DFT results

| crystal | symmetry | system | theory | remark | result |
|---|---|---|---|---|---|
| loss of one H atom from adsorbed CH3CHCH2 to the N/Ti-terminated TiN(100) surface, leaving CH3CCH2* and H* | - | - | rev-vdW-DF2 | this method missed its lab check | activation barrier from the adsorbed reactant 1.47 eV; energy of the transition state relative to the gas-phase reactant 0.94 eV |
| hydroxylated monoclinic ZrO2(-111) slab carrying 4.5 bridging OH groups per square nanometer | - | band of the symmetric Mo-O stretch of O bonded to Mo and Zr (mixed with the skeletal bend at Zr bonded to seven O; one mode per cell) at the reacting site after the step O-H* + MoO2Cl2 → O-MoO2Cl* + HCl, 1.3 nm² cell | PBEsol | not checked against measurements; the product may have lower forms | infrared intensity (per cell, field normal to the surface) 46 km/mol |
| gaseous TaO | - | name: tantalum monoxide | ωB97M-V//ωB97X-D3(BJ) | - | Ta 5d share of the extra electron's orbital in the relaxed anion 99 %; root-mean-square radius of the extra electron's orbital in the relaxed anion 1.4 Å |
| I-adsorbed RuAl(110) (θ = 4.0 I/nm², initially adsorbate-free surface) | - | 1.00 nm² cell | r²SCAN+rVV10 | r2SCAN+rVV10's magnetism here may be an artefact | mean Bader charge (added I bonded to 2 Ru) -0.33 e; mean I-Ru bond length (added I bonded to 2 Ru) 2.720 Å |
| wurtzite gallium(III) nitride | #186 | Cr-for-Ga substitution, net spin 2 μB at charge +1 and 3 μB at charge 0 | DD-r²SCAN | such values missed their lab check | vertical emission energy if radiative (electron capture at charge +1) 0.75 eV; vertical photoionization energy (electron release from charge 0) 2.33 eV; vertical emission energy if radiative (hole capture at charge 0) 1.36 eV; vertical photoionization energy (hole release from charge +1) 2.94 eV |
| HfSiO4 | I41/amd | vacancy of Hf, charge -1, spin 1/2, about C1 symmetry, nucleus: Si with 4 O at 1.63 Å, 3.45 Å from the atom with the most spin | HSE06 | this charge is never the stable one | net spin on the atom (in its Voronoi cell) 0.000 electrons |
| Ir(110)/wz-Al0.67Sc0.33N(0001)/Ir(110) heterostructure under short-circuit conditions | - | 8 cation planes thick, ordered alloy with zigzag chains of the rarer cation, fcc Ir strained to fit the film, abrupt single-domain model | r²SCAN+rVV10 | this method missed its lab check; includes any change in the interface's bonding | change in the electron barrier on polarization switching (pointing away from the electrode minus toward it) 0.65 eV; change in the electron barrier on polarization switching (pointing away from the electrode minus toward it, scaled to a thick film) 0.69 eV; effective screening length 0.029 Å |
| gaseous In(OiPr)2 | - | name: diisopropoxoindium | PBE0-D3(BJ)//ωB97X-D3(BJ) | not checked against measurements | vertical ionization energy 7.63 eV; vertical electron affinity 1.75 eV; adiabatic electron affinity 2.48 eV; anion vertical detachment energy 2.88 eV |
| XeF2 adsorbed on amorphous Al2O3 with 7.2 F per nm² | - | coverage 0.90 per nm², reacted: split into Xe (unbound) and 2 × F (on Al), 2 Xe-F bonds opened | HSE06-D3//r²SCAN+rVV10 | not checked against measurements; one small patch, and a learned potential made the glass; the surface is metastable, as it has a lower form; other products may be lower | reactive adsorption energy from the gas (negative if exothermic) -3.03 eV |
| In-Ga-Zn oxide (amorphous, 1:4:1 metal atomic ratio) | - | H atom (of a hydroxyl; nearest O at 0.993 and 1.68 Å; its O has Ga at 1.96 Å (which has 5 O), In at 2.26 Å (6 O)) at interstitial H (charge -1; as a hydroxyl; nearest metals Ga at 2.6 Å, In at 2.7 Å, In at 2.8 Å, In at 2.9 Å and Zn at 2.9 Å) | LAK on r²SCAN geometries | such values missed their lab check, which had only other elements; a learned potential made the glass; metals trap two of the electrons, and in HSE06 such forms are almost never as stable as charge +1; includes a lasting rearrangement of the glass | quadrupole coupling C_Q of ²H 0.203 MHz; field-gradient asymmetry η 0.04 |
| In-Ga-Zn oxide (amorphous, 2:1:2 metal atomic ratio) | - | O atom (bonded to 2 In and 2 Zn; 2.88 Å from the defect) at an O vacancy holding one H (charge +1; as H on metal; the missing O was bonded to 3 In and 1 Ga; nearest metals Ga at 1.8 Å, In at 2.4 Å, In at 2.5 Å, In at 2.5 Å and Ga at 3.6 Å) | HSE06 on r²SCAN geometries | such values missed their lab check; a learned potential made the glass | quadrupole coupling C_Q of ¹⁷O -2.00 MHz |
| aluminium | #225 | free-standing 0.46 nm thick (111) film, 2 atomic layers, 300 K, current along [10-1] | RPBE on rescaled r²SCAN geometries | not checked against measurements | ballistic conductance per width 10.7 G₀/nm; ballistic conductance per cross-sectional area 1.77 ×10¹⁵ S/m²; ratio to the bulk's ballistic conductance per area 1.23; ratio to the bulk's conductivity (at the same constant relaxation time) 1.09 |
| the reaction SiI4* → SiI3* + I* on Si-terminated IrSi(011) (axes b < a < c) | - | - | harmonic transition-state theory on RPBE//rev-vdW-DF2 | it probably has a faster way to split; an earlier saddle may be higher; a reactant or product has no intact minimum | log10 of the backward rate constant in s⁻¹ (300 °C, per site at unit coverages) 1.3 |
| SiO2 on Si(110) | - | Si dangling bond (backed by three Si, a centre of the Pb family) near the interface, 1.0 Å into the Si from interface 1 | HSE06 | one site in one model; this method missed its lab check | isotropic Si-29 hyperfine coupling of the atom with the most spin (charge state 0) -249.6 MHz |
| the reaction SiHCH3* → CH3* + SiH* on Si-terminated tetragonal WSi2(112) | - | - | optB88-vdW//rev-vdW-DF2 | the same calculation in rev-vdW-DF2 missed its lab check; the surface itself rearranges | activation barrier from the adsorbed reactant 1.17 eV |
| amorphous HfO2 with 6.7 OH/nm² | - | reaction Hf(NMe2)4 → HfC8H24N4(H)* (in which the surface's O-H bond parts, with what it took from the surface in brackets; Hf(NMe2)4 = tetrakis(dimethylamido)hafnium) at a full inhibitor layer of ethanethiol (bound by EtSH + OH* → C2H5S* + H2O; 3.3 per nm²), 1.19 nm² cell | optB88-vdW//r²SCAN+rVV10 | not checked against measurements; an unconfirmed saddle; one patch of a glass that a learned potential made | transition-state energy (relative to the separated reactants) -0.84 eV; activation barrier (from the adsorbed state) 0.17 eV; shift of the transition-state energy by the inhibitor (inhibited less uninhibited surface, each at its best site) 1.44 eV |